With r2SCAN, we obtain for the (110) surface of YRu2SiC (Cmcm) a vacuum work function of 3.22 eV.